Simulation summary

We ran r²SCAN+rVV10 on rutile-type TiO₂ with 1 La and 1 V substituted on the Ti sublattice per 16-formula-unit cell (lowest-energy config. found, stress σ = 0, s.g. P1) (remark: not checked against measurements; the rutile cell is partly reconstructed; the rutile cell can't hold a distortion that may lower it) and found that its average Ti bond length is 1.950 Å, its minimum Ti bond distance d_min is 1.810 Å, its effective CN of Ti atoms is 5.6, its Δr_max(Ti) from the ideal site is 0.27 Å, its average V bond length is 1.778 Å and its minimum V bond distance d_min is 1.723 Å.